## the reaction Mo(C6H6)2* → Mo(cyclo[CCHCHCHCHCH])(C6H6)* + H* on Si-terminated tetragonal MoSi2(112)
r2SCAN+rVV10//rev-vdW-DF2 results
remark: the same calculation in rev-vdW-DF2 missed its lab check; the barrier may be too low, as DFT didn't follow the whole path; no saddle, as the path falls straight to the products
proposed-path barrier height above the adsorbed initial state: 0.38 eV
peak energy of the proposed reaction pathway with respect to the gaseous reactant: -0.75 eV

## transition state of the gas-phase protolysis ScCp3 + HCOOH → Sc(HCOO)Cp2 + CpH, singlet path
ωB97X-D3(BJ) results
r(H–C) for the bond being formed: 1.48 Å
forming-bond H-C Mayer BO: 0.40

## dried amorphous SiO2 substrate with exposed, strained silicon sites and 1.4 × 10¹⁴ free OH groups per cm², N atom (in C2H6N; bonded to 2 C, and to Si of the surface) of reacted Mo(NMe2)4 (split into C6H18MoN3 (on O) and C2H6N (on Si)), coverage 0.69 per nm²
r2SCAN ΔSCF on r2SCAN+rVV10 geometries results
remark: its lab check passed, but had no case like this; one small patch, and a learned potential made the glass; the surface is metastable, as it has a lower form; other products may be lower
EB(N 1s) (adsorbate-free surface E_vac = 0, calibrated to one experimental line): 404.11 eV

## intermediate in the aqueous cleavage of the Si-O bond of Si(CH3)3-OSi(OH)3 (a cluster model of a silylated oxide or low-k film) by NH2O⁻, 3 further explicit waters, etchant at 1 mol/L, associative path; at this point: adduct
ωB97M-V/SMD//B3LYP-D4 results
WBI of the Si–O bond to the leaving group: 0.39
q_IAO(central Si): 1.50 e
IAO charge on the leaving O: -1.03 e

## unpassivated Si(111)-2×2 surface with silicon adatoms, reaction SnH4(g) → SnH3* + H* (dissociative adsorption; SnH3 goes to the Si adatom and H to the Si rest atom) at an adatom and the nearest rest atom (bare Si and bare Si), 1.54 nm² cell
HSE06-D3(BJ)//r2SCAN+rVV10 results
remark: not checked against measurements; other bonds change too; the product isn't quite the equation's
ΔE_rxn from the separated reactants to the product: -1.42 eV

## cubic Mo (space group No. 229), in shear on (001) along [100], other stresses relaxed
GGA-PBEsol results
shear component of the Cauchy stress at an imposed shear strain of 21%: 20.8 GPa
shear component of the Cauchy stress at an imposed shear strain of 22.8%: 21.7 GPa
shear component of the Cauchy stress at an imposed shear strain of 24.5%: 22.0 GPa
shear component of the Cauchy stress at an imposed shear strain of 26.2%: 21.4 GPa
shear component of the Cauchy stress at an imposed shear strain of 28%: 19.4 GPa

## low-density a-InGaZnO4 (ρ = 4.75 g/cm³), Ga atom (bonded to 4 O; 3.12 Å from the defect) at an O vacancy holding one H (charge -1; as H on metal; the missing O was bonded to 2 In and 1 Ga; nearest metals Ga at 1.9 Å, In at 2.0 Å, In at 2.2 Å, Zn at 3.3 Å and Zn at 3.4 Å)
LAK on r2SCAN geometries results
remark: such values missed their lab check; a learned potential made the glass; the structure isn't a minimum in HSE06; metals trap two of the electrons, and in HSE06 such forms are almost never as stable as charge +1
⁷¹Ga C_Q: -12.6 MHz

## gaseous CdCl, name: cadmium monochloride
ωB97M-V without VV10//ωB97X-D3(BJ) results
remark: not checked against measurements
average static electronic dipole polarizability: 8.55 Å^3

## gas-phase dissociative ionization e⁻ + BCl(NMe2)2 → BCl(NMe2) + NMe2⁺ + 2 e⁻
ωB97M-V//ωB97X-D3(BJ) results
remark: not checked against measurements; a ground state's spin is unsure; the ion is taken intact, though it has a lower isomer
0 K thermochemical threshold energy: 13.65 eV

## NiAl (space group Pm-3m), free-standing 2.14 nm diameter [100] nanowire, 88 atoms per repeat, as Al44Ni44
PBEsol on rescaled r2SCAN geometries results
remark: this method missed its lab check on elements' work functions
work function: 4.56 eV

## bare Ru(0001), C atom (bonded to H, 2 C and Ru, and to Ru of the surface; one of 2 alike) of intact adsorbed Ru(EtCp)2, coverage 0.99 per nm²
PBEsol ΔSCF on r2SCAN+rVV10 geometries results
remark: its lab check passed, but had no case like this; at best metastable, as a reacted form is lower
C 1s core-level binding energy relative to EF (calibrated against one experimental peak): 284.95 eV

## Ir(111) surface with a 1/4 ML (2×2) oxygen overlayer in fcc hollow sites, Si atom (bonded to O and 3 Ir of the surface) of reacted SiH3 (split into Si (on Ir and O), OH (with O from the slab, with no bond to the surface) and 2 × H (on Ir)), coverage 0.98 per nm²
RPBE ΔSCF on r2SCAN+rVV10 geometries results
remark: its lab check passed, but had no case like this; other products may be lower
Si 2p3/2 core-level binding energy relative to EF (calibrated against one experimental peak): 100.42 eV

## zincite (ZnO), aluminum at the zinc position, charge +1, no free-carrier scattering, averaged over directions
PBEsol (partly with r2SCAN force constants) + T-matrix and Boltzmann transport results
remark: the same calculation in r2SCAN missed its lab check on dopants that give free carriers; the defect's scattering is probably a little low
critical defect concentration for a 10% drop in κL at 300 K: 5.4e+19 cm^-3
critical defect concentration for a 50% drop in κL at 300 K: 7.3e+20 cm^-3

## amorphous HfO2 with 6.7 OH/nm², reaction O-H* + Hf(OtBu)4 → O-Hf(OtBu)3* + tBuOH (Hf(OtBu)4 = tetrakis(tert-butoxo)hafnium) at a full inhibitor layer of aniline (bound by aniline + OH* → C6H6N* + H2O; 4.2 per nm²), less one molecule per cell,, 1.19 nm² cell, gas at 10 Pa
transition-state theory on optB88-vdW//r2SCAN+rVV10 results
remark: not checked against measurements; a surface atom is drawn up, over an unknown barrier; an unconfirmed saddle; one patch of a glass that a learned potential made; with estimated vibrations
log kb (base 10, backward reaction, s⁻¹) at 250 °C: 12.4
log10 of the reactive sticking probability at 250 °C: -9.4

## 4H-SiC (space group No. 186), complex of an interstitial nitrogen atom and an interstitial nitrogen atom, 4H polytype, charge +1, spin 1/2, about C1 symmetry, nucleus: Si with 2 N at 1.67 to 1.73 Å and 3 C at 1.79 to 2.24 Å, 1.67 Å from the atom with the most spin
r2SCAN on HSE06 geometries results
remark: this charge is never the stable one; the isotropic part lacks core polarization
isotropic hyperfine interaction with the ²⁹Si nucleus: 22.8 MHz
axial spin-dipolar term b of the ²⁹Si A-tensor (A∥ = a_iso + 2b): -1.00 MHz

## (2×1)-reconstructed Si0.5Ge0.5(100) with each dimer atom capped by a single H, F atom (bonded to Si of the surface; one of 2 alike) of reacted F2 (split into 2 × F (on Si)), coverage 0.82 per nm²
r2SCAN ΔSCF on r2SCAN+rVV10 geometries results
remark: not checked against measurements; one random arrangement of the alloy; other products may be lower
F 1s binding energy shift relative to F bonded to F in gas-phase F2: -6.03 eV
initial-state part of the F 1s XPS chemical shift relative to fluorine bonded to one neighboring fluorine in F2 vapor: -2.95 eV
final-state contribution to the F 1s core-level shift relative to F bonded to F in gas-phase F2: -3.08 eV

## bare TiN(100) slab, reaction [C6H5N]H* + MoF6 → [C6H5N]MoF5* + HF at a full inhibitor layer of aniline (bound by aniline → C6H6N* + ½ H2; 4.5 per nm²), 1.78 nm² cell
optB88-vdW//r2SCAN+rVV10 results
remark: not checked against measurements
energy of the adsorbed products relative to the separated reactants: 0.04 eV
ΔE, separated reactants → separated products: -0.32 eV

## Si(111) surface covered with adsorbed hydrogen, neutral Sb atom on Si's site, 1.15 nm² cell
rev-vdW-DF2//r2SCAN+rVV10 results
remark: r2SCAN+rVV10 missed its lab check
segregation energy from the eighth atomic layer to the top atomic layer (negative if favourable): 0.44 eV
segregation energy from the eighth atomic layer to the second atomic layer (negative if favourable): 0.11 eV
segregation energy from the eighth atomic layer to the third atomic layer (negative if favourable): 0.03 eV
segregation energy from the eighth atomic layer to the fourth atomic layer (negative if favourable): 0.02 eV
segregation energy from the eighth atomic layer to the top atomic layer, with that site's H gone to the gas as ½ H2 (negative if favourable): -0.99 eV

## cubic AlRu (space group No. 221), self-supporting film (orientation (110), thickness 0.21 nm), 1 atomic layer, 300 K, current along [001]
PBEsol on rescaled r2SCAN geometries results
remark: not checked against measurements
width-normalised Sharvin conductance GSh/W: 3.63 G₀/nm
Sharvin conductance per unit area: 1.34 ×10¹⁵ S/m²
specific ballistic conductance (G/A) divided by its bulk value: 1.04
conductivity ratio σ/σ_bulk assuming equal, constant relaxation times: 0.779
G↑/(G↑ + G↓) in the ballistic limit (↑ = majority spin): 32 %

## amorphous In-Ga-Zn oxide (In:Ga:Zn = 5:1:6), In atom (neighbours O at 2.03, 2.07, 2.09 and 2.10 Å; nearest metal Zn at 3.23 Å; 2.64 Å from the defect) at interstitial H (charge +1; as a hydroxyl; nearest metals Zn at 2.5 Å, Zn at 2.6 Å, In at 2.6 Å, In at 2.6 Å and In at 2.8 Å)
HSE06 ΔSCF on r2SCAN geometries results
remark: not checked against measurements; a learned potential made the glass; without the cell's charged background, about 0.2 eV higher per unit of positive charge
In 3d XPS binding energy shift vs. the mean over In atoms in the defect-free film: 0.91 eV

## amorphous In-Zn oxide (In:Zn = 1:3), 10 O atoms (those within 4 Å of the defect) at interstitial H (charge -1; as H on metal; nearest metals Zn at 1.6 Å, Zn at 1.7 Å, In at 2.7 Å, Zn at 2.7 Å and In at 2.8 Å)
r²SCAN results
remark: not checked against measurements; a learned potential made the glass; usually not the lowest form at this charge; without the cell's charged background, about 0.2 eV higher per unit of positive charge
mean O 1s ΔBE (initial state, same atoms, defective minus defect-free): -0.12 eV

## clean (10-10) surface of AlN, surface Al atom (bonded to 3 N, and to O of the adsorbate; 0.1 Å below the adsorbate-free surface's top heavy atom) beside intact adsorbed H2O2, coverage 1.08 per nm²
PBEsol ΔSCF on r2SCAN+rVV10 geometries results
remark: its lab check passed, but had no case like this; its calibration, in a metal, may not carry over; at best metastable, as a reacted form is lower
EB(Al 2p3/2) (adsorbate-free surface E_vac = 0, calibrated to one experimental line): 78.02 eV

## gas-phase DEA reaction MoO2Br2 + e⁻ → MoO2Br + Br⁻
ωB97M-V//ωB97X-D3(BJ) results
remark: not checked against measurements
0 K thermochemical threshold energy: 0.16 eV

## tetragonal Sc2BC2 (space group No. 139), r2SCAN structure
GGA-PBEsol results
ballistic conductance per unit area across the (001) plane: 0.614 ×10¹⁵ S/m²
ballistic conductance per unit area across the (100) plane: 0.390 ×10¹⁵ S/m²
ballistic conductance per unit area across the (110) plane: 0.406 ×10¹⁵ S/m²
ballistic conductance per unit area across the (101) plane: 0.436 ×10¹⁵ S/m²
ballistic conductance per unit area across the (111) plane: 0.435 ×10¹⁵ S/m²

## cubic diamond (C), boron–vacancy pair, charge +1
r²SCAN results
remark: such values missed their lab check
mean initial-state C 1s binding energy shift of 3 atoms at 1.9 Å from the defect centre, relative to the pristine crystal: -0.39 eV
C 1s BE(defective) − BE(pristine), initial state only, 2-atom mean for the lower-valued of 2 kinds of site at 2.1 Å from the defect centre: 1.33 eV
C 1s BE(defective) − BE(pristine), initial state only, single atom, higher-valued of 2 kinds of site at 2.1 Å from the defect centre: 1.52 eV
mean initial-state C 1s binding energy shift of 4 atoms at 2.6 Å from the defect centre, relative to the pristine crystal: 0.86 eV
mean initial-state C 1s binding energy shift of 3 atoms at 3.1 Å from the defect centre, relative to the pristine crystal: 0.52 eV
mean initial-state C 1s binding energy shift of 3 atoms at 3.2 Å from the defect centre, relative to the pristine crystal: 0.92 eV

## CF2C(O)CHC(CF3)O on Al-terminated θ-CuAl2(001)
optB88-vdW//rev-vdW-DF2 results
remark: the same calculation in rev-vdW-DF2 missed its lab check
formation energy (gas-phase reference states: H2O, CH4, HF, H2): 5.72 eV

## C11b WSi2(110) / 4 atomic planes of rock-salt TiN(001) / C11b WSi2(110) junction, listed from the bottom up, matched at 6:12:6 surface cells, strained by up to 2.3%, each crystal's close-packed rows turned from the last one's by 3° then 3°
PBEsol with spin–orbit coupling + Landauer transport results
remark: the same calculation in r2SCAN missed its lab check on sharp joins of pure metals; an idealized interface; sensitive to the cell, as the crystal has few channels
area-normalized resistance: 12.8 fΩ m²
mean electron reflectivity: 62.3 %
areal Landauer conductance: 0.04860 ×10¹⁵ S/m²

## hexagonal TaN (space group No. 187), self-supporting film (orientation (11-20), thickness 0.73 nm), 5 atomic layers
RPBE on rescaled r2SCAN geometries results
remark: functionals differ widely on its moments
electronic density of states at the Fermi energy, N(EF): 0.333 states/(eV atom)

## wurtzite AlN co-doped with Mg (16.7% of cation sites) and Si (16.7% of cation sites), (0001) film at -3% biaxial strain, one quasi-random Al32Mg8Si8N48 cell, single domain
GGA-PBEsol results
remark: not checked against measurements
elastic stiffness coefficient c11 (Voigt notation): 399 GPa
elastic stiffness coefficient c12 (Voigt notation): 170 GPa
elastic stiffness coefficient c13 (Voigt notation): 109 GPa
elastic stiffness coefficient c33 (Voigt notation): 399 GPa
elastic stiffness coefficient c44 (Voigt notation): 89 GPa

## bulk solid Mo4F20, molecular crystal, space group C2/m, 1 formula unit per primitive cell
rev-vdW-DF2 results
remark: this method missed its lab check on differences between like compounds; melting and decomposition are ignored; the crystal's vibrations may need more k-points; a very soft mode may overstate the entropy and pressure; this functional's sublimation energies depend on the pseudopotentials
log10 vapour pressure (Pa) at -75 °C: -3.0
log10 vapour pressure (Pa) at -25 °C: 1.5
log10 vapour pressure (Pa) at 25 °C: 4.5
sublimation temperature at 1 Torr vapor pressure: 256 K

## zircon-type HfSiO4, hafnium vacancy, in its lowest form at each charge
DD-r2SCAN results
remark: not checked against measurements
V_rel (q = 0): 2.3 Å^3
biaxial strain coefficient of the formation energy, (001) plane, tensile strain positive, charge state q = 0: 23 meV/%
strain derivative of the defect formation energy under uniaxial tension along [100], charge state 0: 11 meV/%

## amorphous oxide with a metal composition of In:Ga:Zn = 10:1:1, O atom (bonded to 4 In; 3.22 Å from the defect) at an O vacancy holding one H (charge +1; as H on metal; the missing O was bonded to 3 In; nearest metals In at 1.9 Å, In at 2.2 Å, In at 2.8 Å, In at 3.3 Å and In at 3.6 Å)
r²SCAN results
remark: not checked against measurements; a learned potential made the glass; without the cell's charged background, about 0.2 eV higher per unit of positive charge; with the core hole its sign may differ
initial-state contribution to the O 1s binding energy shift from the average over O atoms in the defect-free film: -0.24 eV
O 1s binding energy shift in the initial-state approximation, relative to the same atom without the defect: 0.09 eV